Calculated properties

rev-vdW-DF2//r2SCAN+rVV10 predicts that the reaction H2O(g) → O(surface) + H2(g) on diamond(100)-(2×1), with one H on each dimer atom, after adsorbing 2.0 O per nm² (A = 1.01 nm² per surface cell) (remark: r2SCAN+rVV10 missed its lab check on metals; a rebuilt layer, which a real surface needn't reach) has a mean ΔE_rxn from zero up to this coverage of 0.68 eV. r2SCAN ΔSCF on r2SCAN+rVV10 geometries gives a surface Si atom (bonded to 4 N; 0.6 Å below the adsorbate-free surface's top heavy atom) beside reacted SF6 (split into F2S (on N) and 4 × F (on Si)) on bare (0001) β-Si3N4 (0.67 nm⁻² coverage) (remark: its lab check passed, but had no case like this; the surface is metastable, as it has a lower form; other products may be lower) a Si 2p3/2 binding energy (referenced to the vacuum level of the adsorbate-free surface, calibrated to one measured line) of 107.46 eV, an EB(Si 2p3/2) − EB(substrate Si 2p3/2) of 0.65 eV, an initial-state contribution to the Si 2p3/2 core-level shift relative to the substrate peak of 0.85 eV and a final-state (screening) contribution to the Si 2p3/2 binding energy shift from the substrate line of -0.20 eV. r2SCAN+rVV10 gives the reaction OH* + tBuOH → OtBu* + H2O (surface group's replacement) on hydroxylated (0001) surface of hexagonal La2O3 with 10.0 OH groups per nm² (lateral cell area of 1.20 nm²) (remark: the product isn't quite the equation's) a zero-point vibrational contribution to the energy of reaction, from isolated reactants to isolated products of -0.06 eV. rev-vdW-DF2 gives the formation of HCO* and OH* from HCOOH* on iridium (211) precovered with CH2CHCH2 at an areal density of 1.8 × 10¹⁴ cm⁻² (lateral cell area: 1.09 nm²) a C-O bond length in the transition state (breaking bond) of 1.85 Å, a magnitude of the imaginary frequency at the transition state in the rigid-slab approximation of 280 cm⁻¹, a net adsorbate charge at the transition state from Bader analysis of -0.66 e and a ZPE correction to the forward barrier of -0.03 eV. HISS gives a Si vacancy near the SiO2 interface with fully relaxed (001)-oriented Si0.75Ge0.25 (7.9 angstroms inside the Si0.75Ge0.25 from interface 1, at a site with 1 Ge and 3 Si bonds) (remark: one site in one model; shallow levels aren't counted; the defect moves or rebonds away from this site) a charge state with minimum formation energy at the Si0.75Ge0.25 VBM of 1 e and a most stable defect charge when the Fermi energy is at the bottom of the Si0.75Ge0.25 conduction band of -2 e. PBEsol on HSE06 geometries gives the complex formed by a Zn substitutional on Ga and a Zn substitutional on Ga in beta-Ga2O3 (charge -1, spin 1/2, on the Ga site with 4 O at a mean 1.84 Å and the Ga site with 4 O at a mean 1.84 Å, about Cs symmetry, nucleus: Ga with 6 O at 1.95 to 2.02 Å, 3.46 Å from the atom with the most spin) a CQ(⁶⁹Ga) of -11.5 MHz and a Voronoi atomic spin population ρ of -0.001 electrons. r2SCAN+rVV10 predicts that the etch step *PdF + *F → PdF2(g) (the Pd is an adatom, and takes F from the terrace) on F-covered Pd(111) (3.8 F atoms per nm² on the terrace) (A = 1.05 nm² per surface cell) (remark: r2SCAN+rVV10's magnetism here may be an artefact; the saddle may be that of another motion) has a Pd-F separation at the saddle point (bond formed in the reaction) of 3.01 Å, a Pd–F distance at the saddle point, shorter of two bonds broken by the reaction of 2.26 Å, a Pd–F distance at the saddle point, longer of two bonds broken by the reaction of 2.38 Å and a lower bound on the imaginary frequency of the transition state of 57 cm⁻¹. transition-state theory on r2SCAN+rVV10 predicts that one Ar atom in vitreous Y2O3 (at one cell's bottleneck, in a ring of 5 Y and 5 O atoms, centred 1.61 Å from the nearest atom of the undisturbed glass, closest contact Ar to O 2.66 Å) (remark: not checked against measurements; a learned potential made the glass; bonds of the glass change; one of the path's saddles is unconfirmed, so the barrier may be too low; a lower path may be missing; uncertain by an order of magnitude or more; a real film may be far more permeable) has a log10(P in mol/m/s/Pa) for the given cell, dilute-gas regime, 25 °C of -76.6, a log10(P in mol/m/s/Pa) for the given cell, dilute-gas regime, 200 °C of -53.6 and a log10(P in mol/m/s/Pa) for the given cell, dilute-gas regime, 400 °C of -41.9. r2SCAN on HSE06 geometries gives the Pt interstitial in wurtzite GaN (charge +1, spin 1/2, about C1 symmetry, nucleus: N with 3 Ga at 1.90 to 2.10 Å and 1 Pt at 1.95 Å, 1.95 Å from the atom with the most spin) a ¹⁴N nuclear quadrupole coupling constant of -1.50 MHz and a Voronoi atomic spin population ρ of 0.308 electrons. HSE06 on r2SCAN geometries gives an O atom (bonded to 2 In and 1 Ga; 3.34 Å from the defect) at an O vacancy with one H 4.0 Å away (charge -1; as H on metal; the missing O was bonded to 2 In and 2 Zn; the metals nearest to the vacant site are In at 1.3 Å, In at 1.7 Å, In at 2.8 Å, Zn at 3.8 Å and Ga at 3.8 Å) in amorphous InGaZnO_x (In/Ga/Zn molar ratio 3/1/2) (remark: such values missed their lab check; a learned potential made the glass; metals trap two of the electrons, and in HSE06 such forms are almost never as stable as charge +1) a ¹⁷O C_Q of 5.19 MHz. r2SCAN with HSE06 band edges predicts that a Re substitutional on Sr in cubic SrTiO3 (space group Pm-3m) (remark: spin-orbit coupling matters here, and is left out; less sure for a partly filled d or f shell; an unsure finite-size correction; the host's gap is unsure) has a (+5/+4) level relative to the valence band maximum of 1.45 eV and a (+5/+4) level's depth below the conduction band minimum of 1.88 eV. LC-ωPBE-D3(BJ)/SMD//B3LYP-D4 predicts that HBr-mediated Al–N bond scission in the AlN model cluster AlCl2(H2O)-NH2 in water (1 M pre-complexed etchant, +3 explicit H2O, new metal-ligand bond forms first) (remark: this method missed its lab check; the metal has fewer neighbors than in many solids, so may react far more easily than its film; the metal may hold too few waters; ωB97M-V's barriers on metals are below measured ones) has a ΔG‡ at 25 °C (maximum rise in G from the reactants or any prior minimum) of 93.6 kJ/mol and a common logarithm of the transition-state theory (TST) rate per bond per second with 1 molar pre-associated etchant at 25 °C of -3.6. HSE06 on r2SCAN+rVV10 geometries gives polar orthorhombic (Pca21) Hf0.5Zr0.5O2 with Ce on 12.5% of the cation sites (clamped to the polar phase's (111) plane at -2% biaxial strain, in its own lowest orientation, one quasi-random Hf14Zr14Ce4O64 cell) (remark: not checked against measurements) a relative energy (polar Pca2_1 film = 0) of -0.4 meV per formula unit. GGA-PBEsol gives rhenium cluster (n = 4) on a bare ZrN(100) substrate (lowest total energy among the structures sampled, no cluster-surface reaction) (remark: the same calculation in r2SCAN+rVV10 missed its lab check) an Eb/n relative to isolated adatoms (positive = attractive) of 1.70 eV, an energy cost of splitting off one atom as an isolated adatom of 3.23 eV, an energy per metal atom referenced to the bulk phase of the metal of 2.26 eV, a per-atom atomization energy of the supported cluster, to free atoms and the bare surface of 6.53 eV and an energy cost of dividing into two surface-bound clusters with 2 and 2 atoms of 3.50 eV. GGA-PBEsol predicts that the band of the Si-O stretch of OH bonded to Si (the lower in wavenumber of 2 such; 2 modes per cell) at the reacting site after the step O-H* + SiMe3(OEt) → O-SiMe2(OEt)* + CH4 on amorphous SiO2 with 4.1 OH per nm² (1.5 nm² cell) (remark: such values missed their lab check in r2SCAN+rVV10; one small patch, and a learned potential made the glass; the product may have lower forms) has an intensity-weighted harmonic frequency ΣI_iω_i/ΣI_i of 941 cm⁻¹. vdW-DF2 predicts that B2H6 adsorbate on the clean (100) surface of copper (adsorbed without dissociation, 0.99/nm²) (remark: the same calculation in r2SCAN+rVV10 missed its lab check) has an adsorption energy, defined as E(adsorbate/surface) − E(surface) − E(free adsorbate) of -0.21 eV. transition-state theory on r2SCAN+rVV10 with PBEsol's prefactor predicts that Ta adatom at a close-packed Nb(110) step (remark: this method missed its lab check on barriers; the slab's magnetism may be an artefact; the prefactor is assumed, and may be tenfold off) has a push-out rate per path for descending the step at 25 °C of 6.7e+08 s⁻¹, a push-out rate per path for descending the step at 100 °C of 3e+09 s⁻¹, a push-out rate per path for descending the step at 250 °C of 1.7e+10 s⁻¹ and a push-out rate per path for descending the step at 400 °C of 4.3e+10 s⁻¹. LAK on r2SCAN geometries predicts that an O atom (bonded to 2 In and 1 Zn at 1.93 to 2.22 Å) in amorphous In-Zn oxide (In:Zn = 2:1) (defect-free, quenched sample 4) (remark: such values missed their lab check; a learned potential made the glass) has a ¹⁷O C_Q of 3.76 MHz. RPBE on r2SCAN geometries predicts that Pd on Nb's site in amorphous NbN (mean over sites) (remark: not checked against measurements; a learned potential made the glass; sites were chosen for an easy hop of the host's atom) has an attractive interaction energy with a neighbouring Nb vacancy (negative if repulsive) of -0.27 eV. r²SCAN gives HfO2 (space group Pca21) (polar orthorhombic structure, axes b < c < a) an a of 5.237 Å, a unit-cell parameter b of 5.026 Å and a c-axis length of 5.052 Å. rev-vdW-DF2 predicts that the band of the C-H stretch of CH3 bonded to N (the higher in wavenumber of 2 such; 2 modes per cell) at the reacting site before the step NMe2* → NMe* + CH3* (earlier: NMe2 is adsorbed alone) on clean Ru(0001) surface (A_cell = 1.0 nm²) (remark: not checked against measurements) has a surface-normal component of the infrared intensity per cell of 47 km/mol. r2SCAN+rVV10 gives 2D TiOCl2 (monolayer, NbOI2 prototype) (lowest form kept from a search in a 1×2 cell, on the polar form's lattice, space group Pmm2) (remark: not checked against measurements; only roughly relaxed, and may have returned to the polar or another known form) a relative energy vs. the polar state of -1 meV per 8-atom cell, an absolute potential difference between the vacua on its two sides of 0.00 V and a vertical centre-to-centre distance between the highest and lowest atoms of 3.36 Å. PBEsol ΔSCF on r2SCAN+rVV10 geometries gives a surface Ga atom (bonded to 2 As, and to O of the adsorbate; 0.5 Å below the adsorbate-free surface's top heavy atom) beside reacted H2O2 (split into H2O (on Ga) and O (on As and Ga)) on bare GaAs(110) (coverage 0.74 per nm²) (remark: its lab check passed, but had no case like this; its calibration, in a metal, may not carry over; other products may be lower) a Ga 2p3/2 binding energy (referenced to the vacuum level of the adsorbate-free surface, calibrated to one measured line) of 1122.10 eV. r2SCAN-D4//ωB97X-D3(BJ) gives the gas-phase dissociation SnMe3(NiPr2) → SnMe2(NiPr2) + CH3 (remark: not checked against measurements) a bond dissociation energy (BDE) at 0 K of 2.46 eV. r2SCAN-D4//ωB97X-D3(BJ) predicts that the gas-phase dissociative ionization e⁻ + P(NEt2)2(OH) → P(NEt2)2⁺ + OH + 2 e⁻ (remark: not checked against measurements) has a thermodynamic threshold (T = 0 K) of 9.23 eV. PBE0-D3(BJ)//ωB97X-D3(BJ) predicts that the reaction of SiHCl2OCH3 with CH3OH to form SiCl2(OCH3)2 and H2 in the gas phase (remark: the same calculation in ωB97M-V missed its lab check on activation energies) has an activation enthalpy at 298 K relative to the separated reactants on the singlet surface of 107.1 kJ/mol. r2SCAN+rVV10 with HSE06 band edges predicts that a Gd substitutional on Ge in Ge4SeS3 (space group P-1) (an ordered alloy, on the 2i site with 3 S neighbours at a mean 2.44 Å, with chemical potentials relative to the elements of 0 eV for Gd and 0 eV for Ge) (remark: not converged with the cell's size; the guest's 4f shell is frozen; not checked against measurements) has an E_form at the VBM (q = +1) of -4.81 eV and a defect formation energy at mid-gap of -4.00 eV. PBEsol ΔSCF on r2SCAN+rVV10 geometries predicts that an F atom (bonded to B, and to Zr of the surface; one of 2 alike) of intact adsorbed BF3 on bare monoclinic ZrO2(-111) (coverage 0.75 per nm²) (remark: its lab check passed, but had no case like this) has a F 1s binding energy (referenced to the vacuum level of the adsorbate-free surface, calibrated to one measured line) of 691.14 eV. PBEsol on HSE06 geometries gives the complex formed by a Be substitutional on Al and a C substitutional on N in wurtzite AlN (space group P63mc) (charge +1, spin 1/2, about Cs symmetry, nucleus: Be with 3 N at 1.68 to 1.71 Å and 1 C at 1.85 Å, part of the defect, 1.85 Å from the atom with the most spin) (remark: this charge is never the stable one) an isotropic part of the beryllium-9 hyperfine coupling tensor of 1.32 MHz, a dipolar hyperfine coupling constant T of ⁹Be (A∥ = a_iso + 2T) of -0.58 MHz, a ⁹Be quadrupole coupling constant of 1.02 MHz and a Voronoi atomic spin population ρ of -0.002 electrons. RPBE on r2SCAN+rVV10 geometries gives one Re atom on free-standing monolayer 1H-MoSe2 with one Se vacancy in the upper face (remark: not checked against measurements; the top is a crossing of two electronic states; from below, a trap on the path costs more to leave; assumes that the spin changes freely; this method shows no barrier at that structure) a permeation barrier through the sheet from the lower side, relative to the adsorption site where the atom lands of -0.13 eV. optB88-vdW//rev-vdW-DF2 predicts that the surface dissociation step CH3NH* + * → CH3N* + H* on Al/Ru-terminated RuAl(110) (remark: not checked against measurements) has a ΔE of reaction with adsorbates at infinite separation of -0.75 eV. rev-vdW-DF2 predicts that the reaction Rh(acac)(cod)* → Rh(cod)* + acac* on Rh(111) precovered with 4.5 C2H5 per nm² (1.57 nm² cell, acac: acetylacetonate, cod: 1,5-cyclooctadiene) (remark: the barrier may be too high, as the path starts above the reactants' lowest state) has a Rh-O bond length in the transition state (breaking bond) of 2.29 Å, a magnitude of the imaginary frequency at the transition state in the rigid-slab approximation of 51 cm⁻¹, a net adsorbate charge at the transition state from Bader analysis of -0.36 e and a ZPE correction to the forward barrier of -0.03 eV.